Calculated properties

Q: What does r2SCAN give for W3NiB3 (Cmcm, orthorhombic)?
A: The NN B–B separation is 1.87 Å, the shortest Ni–B distance is 2.08 Å and the shortest W–B distance is 2.30 Å.

Task: estimate the r2SCAN result for Ti3Pd4 (I4/mmm, tetragonal).
Answer: shortest Ti–Pd distance 2.60 Å

Task: estimate the r²SCAN+rVV10 result for HgInGaCl4 (C2/m, monoclinic).
Answer: shortest Ga–Cl distance 2.17 Å, shortest In–Cl distance 2.96 Å and shortest Hg–In distance 3.21 Å

Q: What does r2SCAN give for K6Be4O(CO3)6 (R-3)?
A: The shortest C–O distance is 1.25 Å, the shortest Be–O distance is 1.62 Å and the shortest K–O distance is 2.62 Å.

Q: What does r2SCAN give for SmCuSn (P63mc, hexagonal)?
A: The shortest Cu–Sn distance is 2.70 Å and the shortest Sm–Cu distance is 2.97 Å.

Task: estimate the r2SCAN result for Hf4Co2Al5 (P2/m).
Answer: shortest Hf–Co distance 2.56 Å, shortest Co–Al distance 2.59 Å and NN Al–Al separation 2.68 Å

Q: What does r²SCAN+rVV10 give for EuAgBi (P63/mmc)?
A: The shortest Ag–Bi distance is 2.81 Å and the shortest Eu–Ag distance is 3.47 Å.

Task: estimate the r²SCAN+rVV10 result for Cs2NaSmBr6 (Fm-3m, cubic).
Answer: shortest Sm–Br distance 2.82 Å, shortest Na–Br distance 2.83 Å and shortest Cs–Br distance 4.00 Å

Task: estimate the r²SCAN+rVV10 result for C7H6N4 (P21/c, monoclinic).
Answer: shortest C–H distance 1.08 Å, NN N–N separation 1.29 Å, shortest C–N distance 1.32 Å and NN C–C separation 1.39 Å

Task: estimate the r2SCAN result for Ca3LaRhO6 (R-3c).
Answer: shortest Rh–O distance 2.08 Å, shortest La–O distance 2.40 Å and shortest Ca–O distance 2.48 Å

Task: estimate the r²SCAN+rVV10 result for C2H16N4O18P2U2 (P-1, triclinic).
Answer: shortest H–O distance 0.97 Å, shortest N–H distance 1.02 Å, shortest H–C distance 1.09 Å, shortest N–O distance 1.21 Å, shortest H–P distance 1.40 Å and shortest P–O distance 1.53 Å

Q: What does r2SCAN give for SrLa2In2 (P4/mbm, tetragonal)?
A: The NN In–In separation is 3.04 Å, the shortest La–In distance is 3.43 Å and the shortest Sr–In distance is 3.54 Å.

Task: estimate the r²SCAN+rVV10 result for CsInSnBr6 (P312, trigonal).
Answer: shortest In–Br distance 2.69 Å, shortest Sn–Br distance 2.97 Å and shortest Cs–Br distance 3.56 Å

Task: estimate the r2SCAN result for MnPd8Zn2 (C2/m, monoclinic).
Answer: shortest Pd–Zn distance 2.60 Å and shortest Mn–Pd distance 2.65 Å

Task: estimate the r2SCAN result for CaLa2Ru (C2/m, monoclinic).
Answer: shortest La–Ru distance 2.67 Å and shortest Ca–Ru distance 3.33 Å

Q: What does r2SCAN give for Sm2ThS5 (Pnma, orthorhombic)?
A: The shortest Th–S distance is 2.72 Å and the shortest Sm–S distance is 2.84 Å.

Q: What does r2SCAN give for MgAu3Zn2 (P4/mmm)?
A: The shortest Au–Zn distance is 2.73 Å and the shortest Mg–Au distance is 2.83 Å.

Q: What does r2SCAN give for YCu2Ga2 (P4/nmm, tetragonal)?
A: The shortest Cu–Ga distance is 2.37 Å and the shortest Y–Ga distance is 3.12 Å.

Task: estimate the r²SCAN+U result for Ba2CuZnFe2F14 (C2/c, monoclinic).
Answer: shortest Cu–F distance 1.91 Å, shortest Fe–F distance 1.92 Å, shortest Zn–F distance 2.07 Å and shortest Ba–F distance 2.64 Å

Task: estimate the r2SCAN result for FeCo3 (P4/mmm).
Answer: NN Co–Co separation 2.42 Å and shortest Fe–Co distance 2.44 Å

Q: What does r2SCAN give for TiCrPd14 (P4/mmm, tetragonal)?
A: The shortest Ti–Pd distance is 2.71 Å, the NN Pd–Pd separation is 2.72 Å and the shortest Cr–Pd distance is 2.73 Å.

Task: estimate the r2SCAN result for CaMgIn2 (P4/mmm, tetragonal).
Answer: shortest Ca–In distance 3.26 Å and shortest Mg–In distance 3.26 Å

Q: What does r2SCAN give for Y5Au2Sb (I4/mcm, tetragonal)?
A: The shortest Y–Au distance is 3.00 Å and the shortest Y–Sb distance is 3.26 Å.

Q: What does r2SCAN give for Pb(HF2)2 (Fddd)?
A: The shortest H–F distance is 1.14 Å and the shortest Pb–F distance is 2.55 Å.

Task: estimate the r²SCAN+U result for Fe2(SeO4)3 (R-3).
Answer: shortest Se–O distance 1.63 Å and shortest Fe–O distance 1.99 Å

Task: estimate the r2SCAN result for Mg14MnBi (Amm2).
Answer: NN Mg–Mg separation 3.09 Å, shortest Mg–Mn distance 3.11 Å and shortest Mn–Bi distance 3.16 Å

Task: estimate the r2SCAN result for Na3CeNp2N6 (C2/m).
Answer: shortest Np–N distance 2.04 Å, shortest Ce–N distance 2.27 Å and shortest Na–N distance 2.51 Å

Task: estimate the r²SCAN+rVV10 result for SnSiO3 (R-3, rhombohedral).
Answer: shortest Si–O distance 1.77 Å and shortest Sn–O distance 2.12 Å

Q: What does r²SCAN+rVV10 give for CsYTeSe (R3m, rhombohedral)?
A: The shortest Y–Se distance is 2.91 Å, the shortest Y–Te distance is 3.08 Å and the shortest Cs–Se distance is 3.66 Å.

Task: estimate the r²SCAN+rVV10 result for MnV2Te6 (C2/m, monoclinic).
Answer: shortest V–Te distance 2.66 Å and shortest Mn–Te distance 2.68 Å

Task: estimate the r²SCAN+rVV10 result for KNH2SeO3 (P21/c, monoclinic).
Answer: shortest N–H distance 1.03 Å, shortest Se–O distance 1.63 Å and shortest K–O distance 2.70 Å

Q: What does r²SCAN+rVV10 give for RbDy2Ag3Te5 (Cmcm)?
A: The shortest Ag–Te distance is 2.75 Å, the shortest Dy–Te distance is 3.07 Å and the shortest Rb–Te distance is 3.66 Å.